formula & space group & system & functional & remark & result \\
\hline
a-In–Ga–Zn–O with cation ratio In:Ga:Zn = 4:2:3 & - & O atom (neighbours Zn at 1.96 Å (which has 3 O), Zn at 2.00 Å (4 O), In at 2.16 Å (5 O), In at 2.20 Å (4 O); 2.58 Å from the defect) at an O vacancy (charge 0; the missing O was bonded to 2 In and 1 Zn; nearest metals In at 1.8 Å, Zn at 2.0 Å, In at 2.1 Å, In at 3.5 Å and Ga at 3.5 Å) & DFT (r2SCAN) & not checked against measurements; a learned potential made the glass; with the core hole its sign may differ & initial-state ΔBE(O 1s) vs. the O mean in the defect-free film 0.59 eV; ΔEB(O 1s, initial state) with respect to the same site in the defect-free cell 0.51 eV \\
the reaction AlH3Cl* → AlH3* + Cl* on Al-terminated NiAl(100) & - & - & harmonic transition-state theory on r²SCAN+rVV10//rev-vdW-DF2 & the same calculation in rev-vdW-DF2 missed its lab check on barriers & log10 of the rate constant of the forward reaction in s⁻¹ at 200 °C 8.6; log10 of the rate constant of the forward reaction in s⁻¹ at 300 °C 9.3; log10 of the rate constant of the forward reaction in s⁻¹ at 400 °C 9.8; log10 kb (s⁻¹ per site, unit coverages) at 300 °C 8.1 \\
In-on-Al substitutional defect near the amorphous Al2O3/amorphous InGa3Zn2O8 heterointerface & - & z = 1.4 Å into a-Al2O3 (z = 0 at interface 1), bonding neighbors: 4 O & TASK & one site in one model; shallow levels aren't counted & most stable charge state over the full EF range of the a-InGa3Zn2O8 bandgap 0.00 e \\
surface reaction CH3CH(CH3)OH* → CH3CH(CH3)O* + H* over Ru(0001) at a chd coverage of 1.9 per nm² & - & 1.59 nm² cell, chd: 1,3-cyclohexadiene & harmonic transition-state theory on optB88-vdW//rev-vdW-DF2 & the same calculation in rev-vdW-DF2 missed its lab check on clean surfaces' barriers; any barrier to entering the layer is left out; may be too fast, as any rise to the separated fragments isn't counted & base-10 logarithm of the reaction probability per incident gas molecule at 300 °C, if not blocked by the layer -0.1 \\
α-Al2O3 & R-3c & complex formed by a silicon-for-aluminum substitution and a chlorine-for-oxygen substitution, charge -1, spin 1/2, about C1 symmetry, nucleus: O with 4 Al at 1.87 to 1.98 Å, 2.72 Å from the atom with the most spin & r²SCAN on HSE06 geometries & in a test radical the isotropic part was over 25% off the all-electron value & ¹⁷O Fermi contact term -23.2 MHz; anisotropic ¹⁷O hyperfine coupling constant b (A∥ = a + 2b) -2.85 MHz \\
Ge dangling-bond site (backing atoms Ge, Ge, O) with incorporated chlorine in the vicinity of the interface of Al2O3 with (001)-oriented Ge & - & 0.2 Å deep in Ge, interface 2, bottom Ge(001)/Al2O3 interface & hybrid DFT (HSE06) & one site in one model; a metastable level; a lower structure may be missing; this method missed its lab check & thermodynamic transition level ε(-1/-2) relative to the Ge valence band maximum 0.64 eV \\
zircon (O4SiZr) & - & complex formed by a hydrogen interstitial and a hydrogen interstitial, charge -1, spin 1/2, about C1 symmetry, nucleus: Si with 4 O at 1.61 to 1.64 Å, 3.69 Å from the atom with the most spin & hybrid DFT (HSE06) & this charge is never the stable one; the isotropic part lacks core polarization & eigenvalue of A(²⁹Si) closest to zero -1.47 MHz; intermediate-magnitude principal value of the ²⁹Si hyperfine tensor -1.93 MHz; ²⁹Si principal hyperfine coupling constant of largest magnitude -3.55 MHz \\
polar Pca2₁ phase of ZrO2 with 3.12 cat.% Zn and compensating vacancies on 1.56% of O sites & - & (001)-oriented film at 0% epitaxial strain, biaxial, one Zr31ZnO63 special quasirandom structure, uniform switching through the Pbcm phase, oxygen ions passing through the cation planes & r²SCAN+rVV10 & this method missed its lab check; real films switch at far lower fields & intrinsic Ec from the steepest slope of the path (forward) 13.6 MV/cm; ideal coercive field from the steepest point of the switching energy profile, backward 13.5 MV/cm \\
MoN & Pnma & interstitial B, another low site, B takes a site of N and pushes that atom out, B next to 6 Mo, host N displaced off the lattice sites, 0.07 Å from the nearest ideal N site & DFT (r2SCAN) & - & shortest B-Mo interatomic distance 2.15 Å \\
Au & - & complex formed by a gold vacancy and tin at a substitutional site, at the global minimum of its migration energy profile & RPBE & a rival form or path lies close; the same calculation in PBEsol missed its lab check & lowest eigenvalue of the elastic dipole tensor (positive for lattice expansion) -1.7 eV; median of the three elastic dipole tensor eigenvalues (positive when the crystal tends to expand) -1.1 eV; maximum eigenvalue of the elastic dipole tensor Pij (positive = expansive) -0.9 eV \\
Ni2Si & Pnma & B migration by the interstitial mechanism, in the fastest direction, along [010], under 1 bar each of B2H6 and H2, as if the solution stayed dilute and no compound formed & r²SCAN+rVV10 + harmonic transition-state theory on rescaled r²SCAN geometries and vibrations & not checked against measurements; reaching this path from the most stable site may cost more & log10 permeability in atoms/(m·s) at 100 °C -7.2; log10 permeability in atoms/(m·s) at 400 °C 8.1; log10 permeability in atoms/(m·s) at 800 °C 15.4 \\
bare Ir(111) & - & band of the rock of CH3 bonded to C (mixed with the wag of CH2 bonded to C and Zn; the 2nd highest in wavenumber of 3 such; one mode per cell) at the reacting site after the step ZnEt2 → ZnEt* + Et*, 1.0 nm² cell & r²SCAN+rVV10 & such values missed their lab check in r2SCAN+rVV10; noisy force constants; the product may have lower forms & harmonic vibrational wavenumber ν̃ 1135 cm⁻¹; harmonic wavenumber ν̃ of the deuterated analogue (D instead of H) 938 cm⁻¹ \\
4H-SiC & P63mc & B on C's site next to Be on Si's site, 4H polytype, charge -1, on the C site with 4 Si at 1.89 Å and the Si site with 4 C at 1.89 to 1.90 Å, atom: Si with 3 C at 1.87 to 1.91 Å and 1 B at 1.92 Å, 1.9 Å from the defect & PBEsol ΔSCF on r²SCAN geometries & such values missed their lab check; the frozen core may make Si's shifts 10 to 20% too large & ΔEB(Si 2p) relative to the same site in the perfect lattice -0.94 eV; Si 2p XPS chemical shift vs. the mean of all silicon sites in the defect-free crystal -0.96 eV \\
low-density a-InGaZnO4 (ρ = 5.53 g/cm³) & - & Ga atom (bonded to 4 O; 3.69 Å from the defect) at an O vacancy (charge 0; the missing O was bonded to 2 In and 2 Ga; nearest metals Ga at 1.8 Å, In at 1.9 Å, Ga at 2.4 Å, In at 2.6 Å and Ga at 3.4 Å) & DFT (r2SCAN) & such values missed their lab check; a learned potential made the glass & NQCC C_Q for Ga-71 20.3 MHz; quadrupolar asymmetry 0.87 \\
Si2W & I4/mmm & migration of the fluorine interstitial, along the fastest diffusion direction, in the (001) plane & RPBE + harmonic transition-state theory on rescaled r²SCAN geometries and vibrations & not checked against measurements; most of the impurity would be trapped at vacancies, so a measured diffusivity would be lower & base-10 logarithm of the diffusivity D (m²/s) at 100 °C -10.1; base-10 logarithm of the diffusivity D (m²/s) at 400 °C -8.7; base-10 logarithm of the diffusivity D (m²/s) at 800 °C -8.0; diffusion Ea (local Arrhenius slope, 400 °C) 0.23 eV; common logarithm of the diffusion frequency factor D₀ in m²/s at 400 °C -6.9 \\
interstitial H in amorphous In-Sn oxide (In:Sn = 5:1) & - & 155-atom sample no. 6 & HSE06 (relaxed in HSE06) & a learned potential made the glass; the activation energy is too high, to judge by measurements on In-Ga-Zn oxides & long-range migration barrier from the lowest-energy site, charge state +1 1.26 eV \\